Simulation summary

Compound  Symmetry  System  Theory  Remark  Lowest zone-center optical phonon frequency (negative if imaginary) [cm-1]
UPd2Al3  P6/mmm  -  r2SCAN meta-GGA  not the ground state; doubtful  120.0
monoclinic potassium thorium sulfide (K4ThS4)  C2/m  -  SevenNet-l3i5+D3(BJ) (machine-learned potential)  -  69.64
tetragonal tin magnesium sulfide (SnMgS2)  I-42d  -  PET-MAD-S 1.6 (machine-learned potential)  -  -69.51
HfTi2N3  P21/m  -  MACE-MPA-0 (machine-learned potential)  -  99.87
KRhS2  R3m  -  PET-OMAD-S (machine-learned potential)  -  109.3
monoclinic SiO2  P21/c  -  r2SCAN meta-GGA  -  24.45
trigonal InAl2N2As  P3m1  -  PET-OMAD-S (machine-learned potential)  -  -34.53
tetragonal Ta-Li-Zn compound TaLi5Zn4  P4/mmm  -  MACE-MPA-0 (machine-learned potential)  -  33.41
tetragonal Nb-Ru compound NbRu8  I4/mmm  -  PET-MAD-S 1.6 (machine-learned potential)  -  125.5
hexagonal scandium hafnium nitride (ScHfN)  P-6m2  -  PET-MAD-S 1.6 (machine-learned potential)  -  61.22
tetragonal ordered W1.5Mo1.5Ni  P4mm  -  EAM (force field)  -  84.41
orthorhombic ordered Si0.5Ge0.25Sn0.25  Pmm2  +4.5% biaxial strain in the (001) plane  r2SCAN meta-GGA  -  88.57